First-principles data

Formula, Symmetry, System, Theory, Remark, Result
Ag/W(100) (single adatom), -, -, transition-state theory on r²SCAN+rVV10, this method missed its lab check on barriers; the slab's magnetism may be an artefact, hopping rate per path in the easiest direction at 25 °C 39000 s⁻¹; hopping rate per path in the easiest direction at 100 °C 1.3e+06 s⁻¹; hopping rate per path in the easiest direction at 250 °C 7.7e+07 s⁻¹; hopping rate per path in the easiest direction at 400 °C 7.2e+08 s⁻¹
IrH(PF3)4(g) + 4 N2O(g) = Ir(s) + 4 POF3(g) + (1/2) H2(g) + 4 N2(g), -, -, CCSD(T) with measured sublimation enthalpies, -, reaction enthalpy at 298 K -13.46 eV
a-InGaO (In:Ga = 2:1), -, "In atom (bonded to 6 O; 3.78 Å from the defect) at an O vacancy holding one H (charge -1; as H on metal; the missing O was bonded to 1 In and 2 Ga; nearest metals Ga at 1.7 Å, Ga at 1.9 Å, In at 1.9 Å, In at 3.2 Å and In at 3.3 Å)", r2SCAN, "such values missed their lab check, which had only other elements; a learned potential made the glass; it may ionize in a larger cell; metals trap two of the electrons, and in HSE06 such forms are almost never as stable as charge +1", ¹¹⁵In NQCC (C_Q) -221 MHz; asymmetry η_Q of the quadrupole coupling tensor 0.50
Aurivillius-phase strontium bismuth tantalum oxide, No. 36, Li_Sr, r²SCAN with HSE06 band edges + a polaron self-interaction correction, a charge may not be stable; this method missed its lab check on levels, 0–0 transition energy for electron capture starting from charge state 0 2.93 eV; E_rel (e⁻ capture at q = 0) 1.26 eV; mean phonon energy ħω for electron capture at q = 0 52 meV; lower-bound Huang-Rhys factor for capture of an electron by the defect with charge 0 24.0; classical electron capture barrier ΔE_b (initial charge 0) 0.56 eV; 300 K emission peak width (FWHM) for capture of a CBM electron by the 0 charge state 0.69 eV
polar Pca2₁ phase of Hf0.5Zr0.5O2 with 6.25 cat.% Lu and compensating vacancies on 1.56% of O sites, -, "(001) film, biaxial strain ε = -2%, one Hf15Zr15Lu2O63 quasirandom cell, lowest-lying unconstrained +P to −P path found, 32 f.u.", HSE06 on r²SCAN+rVV10 geometries, -, calculated band gap E_g (at the transition state) 5.16 eV
monoclinic HfO2, P21/c, "Sr on Hf's site next to Ta on Hf's site, charge -2, spin 1/2, about C1 symmetry, nucleus: Ta with 7 O at 1.94 to 2.29 Å, part of the defect and with the most spin", HSE06, -, Voronoi atomic spin population ρ 0.669 electrons; s-projected spin magnetization within the atom's PAW sphere 0.080 electrons; net p-electron spin within the atom's projector augmented-wave sphere 0.001 electrons; integrated d spin density inside the atomic PAW sphere 0.660 electrons; N_f↑ − N_f↓ in the atom's PAW sphere 0.001 electrons
gas-phase ligand-exchange reaction HfH2(CH3O)2 + AlH3 → HfH3(CH3O) + AlH2(CH3O), -, -, PBE0-D3(BJ)//ωB97X-D3(BJ), not checked against measurements, ΔH_r(T = 298 K) 69.1 kJ/mol
elemental silicon (Si), No. 227, "interstitial cobalt atom at a 90° Shockley partial dislocation, Burgers vector 1/6⟨112⟩, line along ⟨110⟩, glide plane (111), core structure: glide set, with the single-period reconstruction, one defect per 15.4 Å of line", HSE06 on r²SCAN geometries, not checked against measurements, "most stable charge state at the dislocation core with the Fermi level at mid-gap 0.00 e; most stable charge state in the bulk with the Fermi level at mid-gap 1 e; ε(+1/0) − E_VBM,bulk at the core 0.55 eV; bulk defect level (+1/0) above E_v 1.13 eV"
a-InZnO (In:Zn = 1:2), -, "In atom (with a share of the trapped electrons; neighbours O at 2.18, 2.18 and 2.24 Å; nearest metal Zn at 2.56 Å; 1.91 Å from the defect) at an O vacancy holding one H (charge -1; as H on metal; the missing O was bonded to 2 In and 2 Zn; nearest metals Zn at 1.9 Å, In at 1.9 Å, Zn at 2.4 Å, In at 2.6 Å and Zn at 3.0 Å)", r2SCAN, "such values missed their lab check, which had only other elements; a learned potential made the glass; it may ionize in a larger cell; metals trap two of the electrons, and in HSE06 such forms are almost never as stable as charge +1", ¹¹⁵In NQCC (C_Q) 418 MHz; asymmetry η_Q of the quadrupole coupling tensor 0.50
gallium mononitride (GaN), -, "Mn_Ga-B_Ga, charge -1, spin 5/2, about C1 symmetry, nucleus: Ga with 4 N at 1.91 to 1.96 Å, 3.17 Å from the atom with the most spin, mean of 2 alike", r²SCAN on HSE06 geometries, -, C_Q(⁶⁹Ga) -10.6 MHz; Voronoi atomic spin population ρ 0.008 electrons
cleavage of CCCHCCF* into CCCHCC* and F* on the Al/Cu-terminated (101) surface of θ-phase CuAl2, -, -, harmonic transition-state theory on RPBE//rev-vdW-DF2, -, "200 °C forward rate constant, log10(k/s⁻¹) 6.5; 300 °C forward rate constant, log10(k/s⁻¹) 7.5; 400 °C forward rate constant, log10(k/s⁻¹) 8.3; log10 of the reverse rate coefficient in s⁻¹ per surface site at 300 °C, for unit coverages of the reacting species -6.3"
aqueous-phase hydrolysis of the Si-O linkage by H3O⁺ in the SiH(GeH3)2-OH cluster representing SiGe, -, "microsolvated by 3 extra waters, 1 mol/L etchant, associative route", B3LYP-D4/C-PCM, "this method missed its lab check; probably too high, as the hydronium must stay beside the bond", free energy rise between the two structures that determine the ωB97M-V barrier (25 °C) 59.7 kJ/mol
a-InGaO (In:Ga = 1:5), -, "Ga atom (with a share of the trapped electrons; neighbours O at 1.90, 1.95 and 2.04 Å; nearest metal In at 2.66 Å; 2.61 Å from the defect) at interstitial H (charge -1; as a hydroxyl; nearest metals Ga at 2.4 Å, Ga at 2.6 Å, Ga at 2.7 Å, Ga at 2.7 Å and Ga at 2.8 Å)", HSE06 ΔSCF on r²SCAN geometries, "not checked against measurements; a learned potential made the glass; metals trap two of the electrons, and in HSE06 such forms are almost never as stable as charge +1; without the cell's charged background, about 0.2 eV higher per unit of positive charge", Ga 2p XPS binding energy shift vs. the mean over Ga atoms in the defect-free film -0.15 eV
amorphous W2C with one added Sn atom, -, "initially placed in the largest voids and relaxed, averaged over sites", r2SCAN, "this method missed its lab check; a learned potential made the glass; an estimate, as the glass settled further at some sites; single hops understate the barrier to diffusion", "solution energy at the saddle point of the lowest-barrier hop, relative to bulk Sn 5.62 eV"
the reaction HfHF* → HfH* + F* on Hf/N-terminated HfN(100), -, -, r²SCAN+rVV10//rev-vdW-DF2, this method puts whole depositions too far uphill, Δ_rE for separately adsorbed species 0.76 eV
polar o-ZrO2 co-doped with cation-site Sc (6.25%) and anion-site Cl (3.12%), -, "zero pressure, one Zr30Sc2O62Cl2 SQS", r²SCAN+rVV10, -, "crystal volume per cation-sublattice site 34.39 Å^3; average anion off-centring along the polar direction, relative to the fluorite sites 0.299 Å"
Ge–Ge bond oxidation in Ge(GeH3)3-GeH3 (a germanium cluster model) by H2SO5 in aqueous solution, -, "3 additional explicit water molecules, 1 M preassociated etchant, single-step oxidation", r²SCAN-D4/SMD//B3LYP-D4, this method missed its lab check; another saddle is lower in this method; ωB97M-V's barriers for Ge and SiGe are far above those from measured etch rates, largest free energy barrier at 25 °C measured from the reactants or any preceding minimum 95.8 kJ/mol; per-bond log10 TST rate (rate in s⁻¹) for 1 M preassociated etchant at T = 25 °C -4.0
interstitial H in a stack of amorphous Al2O3 between Ru(0001) electrodes, -, "3.4 Å from the electrode's outer plane at interface 1, in the amorphous Al2O3, 10.5×10¹³ per cm²", r2SCAN, one site in one model, "number of electrons donated to the metal gate by the defect, Bader partitioning 0.50; hydrogen Bader charge 0.59 e; minimum bond length at the H atom (H–O bond) 0.970 Å"
an O vacancy near the interface of HfO2/SiO2 on Si(001) (model 2), -, "1.1 Å into the amorphous HfO2 from interface 3, the second interface of SiO2 with HfO2, at a site bonded to 2 Hf + 1 Si", HSE06, one site in one model, "total spin moment in charge state +1 1 Bohr magnetons; shortest interatomic distance across the vacant site, Si-Hf, for charge state q = +1 3.18 Å; max. Hirshfeld spin per atom (Si, q = +1) 0.43 Bohr magnetons"
α-cristobalite SiO2(101) surface with 4.9 single silanol groups per nm², -, "band of the bend of OH bonded to Ru (one mode per cell) at the reacting site after the step O-Ru(C5H5)* + H2O → O-Ru(OH)* + CpH (earlier: RuCp2 binds at O-H and loses Cp as CpH), cell area 1.6 nm²", rev-vdW-DF2, such values missed their lab check in r2SCAN+rVV10; the product may have lower forms, harmonic wavenumber 857 cm⁻¹
rhombohedral lanthanum aluminium oxide, -, "H_i-Mg_Al, global-minimum configuration found for each charge state", HSE06, "rough, as the host's stress is far from linear; not checked against measurements", "defect relaxation volume in charge state -2 at E_F = E_VBM 15.4 Å^3; ΔV_rel (q = -2, E_F = E_C) 18.3 Å^3; strain derivative of the defect formation energy, dE_f/dε, for biaxial tension in the (001) plane, q = -2, E_F at the VBM -265 meV/%; dE_f/dε for uniaxial stress ∥ [100] (ε > 0 in tension, q = -2, E_F = E_VBM, min. over orientations) -248 meV/%; maximum strain derivative of the defect formation energy over orientations, uniaxial tension along [100], charge state -2, Fermi level at the VBM 48 meV/%"
hydroxylated (010) surface of β-Ga2O3 with OH densities of 5.8 nm⁻² (terminal) and 5.8 nm⁻² (bridging), -, "C atom (in C2H6Al; bonded to 3 H and Al; C-Al 1.99 Å) of the adsorbed product of the step O-H* + AlMe3 → O-AlMe2* + CH4, at a coverage of 0.73/nm²", r²SCAN on r²SCAN+rVV10 geometries, the product may have lower forms, ground-state Bader charge of C -0.62 e; q_Bader(C) with the core hole (hole charge included) -1.31 e; gain in QTAIM electron population of the adsorbate due to the core hole (exaggerates the charge transfer) 0.13
free-standing hexagonal BN monolayer with one N atom replaced by Pb, -, -, rev-vdW-DF2, depends on the cell's size; not checked against measurements, formation energy when neutral (from fcc Pb and N2 gas) 8.60 eV
CH3CCHC(CH2)O adsorbed on Ni/Si-terminated NiSi(010) (axes b < a < c), -, -, RPBE//rev-vdW-DF2, the same calculation in rev-vdW-DF2 missed its lab check, formation energy w.r.t. CH4(g) + H2O(g) + H2(g) 5.49 eV